Calculated properties

r²SCAN run on CoNiSi₄ (R-3m), H interstitial (Hᵢ) (remark: in a cell of 18 atoms) finished: binding energy of one added H atom = -1.23 eV, volume that one added H atom takes up = 3.0 Å³
r²SCAN run on Ni₁₆GaSi₃₁ (R3m), H interstitial (Hᵢ) finished: binding energy of one added H atom = -1.00 eV, volume that one added H atom takes up = 5.7 Å³, change of the cell's net moment with one H atom added = 0.00 μB
r²SCAN run on Yb6Cu22Zn (Fm-3m), interstitial H finished: binding energy of one added H atom = 1.08 eV, volume that one added H atom takes up = -3.4 Å³, change of the cell's net moment with one H atom added = 0.00 μB
r²SCAN run on TiNbMoN₃ (R3), H interstitial (Hᵢ) finished: binding energy of one added H atom = -0.97 eV, volume that one added H atom takes up = 2.4 Å³, change of the cell's net moment with one H atom added = 0.00 μB
r²SCAN run on Ti₄NbN₅ (R-3m), H interstitial (Hᵢ) (remark: in a cell of 60 atoms) finished: binding energy of one added H atom = -1.26 eV, volume that one added H atom takes up = 2.8 Å³
r²SCAN run on PrOs₄As₁₂ (Im-3), H interstitial (Hᵢ) (remark: 4f moments left out) finished: binding energy of one added H atom = -0.16 eV, volume that one added H atom takes up = 3.5 Å³, change of the cell's net moment with one H atom added = 0.00 μB
r²SCAN run on Ta6WN7 (P-6), interstitial H finished: binding energy of one added H atom = -1.54 eV, volume that one added H atom takes up = 2.8 Å³, change of the cell's net moment with one H atom added = 0.00 μB
r²SCAN run on Mg₅InSb₄ (P2/m), H interstitial (Hᵢ) (remark: in a cell of 20 atoms) finished: binding energy of one added H atom = -0.72 eV, volume that one added H atom takes up = 14.5 Å³
r²SCAN run on fcc Fe (Fm-3m), H interstitial (Hᵢ) (remark: in a cell of 8 atoms) finished: binding energy of one added H atom = -0.08 eV, volume that one added H atom takes up = 1.4 Å³
r²SCAN run on Ta2VB4 (Immm), interstitial H (remark: in a cell of 28 atoms) finished: binding energy of one added H atom = -1.06 eV, volume that one added H atom takes up = 2.3 Å³
r²SCAN+rVV10 run on CaSc₇In₈Te₁₆ (C2/m), H interstitial (Hᵢ) finished: binding energy of one added H atom = -1.16 eV, volume that one added H atom takes up = -13.2 Å³, change of the cell's net moment with one H atom added = 0.00 μB
r²SCAN run on Nb2B3 (Cmcm), interstitial H finished: binding energy of one added H atom = -0.79 eV, volume that one added H atom takes up = 2.3 Å³, change of the cell's net moment with one H atom added = 0.00 μB
r²SCAN run on ordered Mg₂Ge₀.₇₅Si₀.₂₅O₄ (P-4m2), H interstitial (Hᵢ) finished: binding energy of one added H atom = -2.51 eV, volume that one added H atom takes up = 13.5 Å³, change of the cell's net moment with one H atom added = 1 μB
revTPSS run on TaGeSb (P4/nmm), H interstitial (Hᵢ) (remark: in a cell of 12 atoms) finished: binding energy of one added H atom = -1.31 eV, volume that one added H atom takes up = 4.9 Å³
r²SCAN run on half-Heusler TiCoAs, H interstitial (Hᵢ) finished: binding energy of one added H atom = -1.68 eV, volume that one added H atom takes up = 3.7 Å³, change of the cell's net moment with one H atom added = 1 μB
r²SCAN run on Sc₇Al₉O₂₄ (Cm), H interstitial (Hᵢ) (remark: may include the filling of a band) finished: binding energy of one added H atom = -3.16 eV
r²SCAN run on NdPt (Pnma), H interstitial (Hᵢ) (remark: 4f moments left out) finished: binding energy of one added H atom = 0.12 eV, volume that one added H atom takes up = 4.2 Å³, change of the cell's net moment with one H atom added = 0.00 μB
r²SCAN run on ordered Mn₃Fe₂Ge₂.₅Si₀.₅ (P1), H interstitial (Hᵢ) finished: binding energy of one added H atom = -0.09 eV, volume that one added H atom takes up = 0.2 Å³, change of the cell's net moment with one H atom added = -0.68 μB, net moment lost on adding one H atom = 0.68 μB
r²SCAN run on TiNb₂B₆ (R-3m), H interstitial (Hᵢ) finished: binding energy of one added H atom = -2.23 eV, volume that one added H atom takes up = 2.6 Å³, change of the cell's net moment with one H atom added = 0.00 μB
r²SCAN run on CaNi₂As₂ (I4/mmm), H interstitial (Hᵢ) finished: binding energy of one added H atom = -0.73 eV, volume that one added H atom takes up = 4.2 Å³, change of the cell's net moment with one H atom added = 0.00 μB
r²SCAN+rVV10 run on zinc-blende BP (F-43m), interstitial H (remark: may include the filling of a band) finished: binding energy of one added H atom = -2.59 eV
BEEF-vdW run on PmAlO₃ (Pnma), H interstitial (Hᵢ) (remark: 4f moments left out) finished: binding energy of one added H atom = -3.68 eV, volume that one added H atom takes up = 5.2 Å³, change of the cell's net moment with one H atom added = 1 μB
r²SCAN run on YHf₂N₃ (P-3m1), H interstitial (Hᵢ) finished: binding energy of one added H atom = -0.88 eV, volume that one added H atom takes up = 3.4 Å³, change of the cell's net moment with one H atom added = 0.00 μB
r²SCAN run on NiZnAs (F-43m), H interstitial (Hᵢ) finished: binding energy of one added H atom = -0.85 eV, volume that one added H atom takes up = 4.1 Å³, change of the cell's net moment with one H atom added = 0.00 μB
MS2 run on NaAu₄In₂ (I4/mmm), H interstitial (Hᵢ) (remark: in a cell of 14 atoms) finished: binding energy of one added H atom = -0.52 eV, volume that one added H atom takes up = 11.3 Å³
r²SCAN run on Ni₃Al₂Si (P-3m1), H interstitial (Hᵢ) finished: binding energy of one added H atom = -1.05 eV, volume that one added H atom takes up = 3.7 Å³, change of the cell's net moment with one H atom added = 0.00 μB
r²SCAN run on Fe3Ni5Al (Cmmm), interstitial H finished: binding energy of one added H atom = -0.11 eV, volume that one added H atom takes up = 2.1 Å³, change of the cell's net moment with one H atom added = -0.50 μB, net moment lost on adding one H atom = 0.50 μB
r²SCAN run on Dy6Ni16Si7 (Fm-3m), interstitial H (remark: 4f moments left out) finished: binding energy of one added H atom = 0.52 eV, volume that one added H atom takes up = 2.0 Å³, change of the cell's net moment with one H atom added = 0.00 μB
r²SCAN run on Cu3Si2 (R-3m), interstitial H (remark: in a cell of 20 atoms) finished: binding energy of one added H atom = -0.62 eV, volume that one added H atom takes up = 5.2 Å³